{"compound": "GdIrSnH2", "space_group": "P63/mmc", "method": "r2SCAN", "remark": "the magnetic order is undecided", "magnetic moment per atom [μ_B/atom]": 1.5}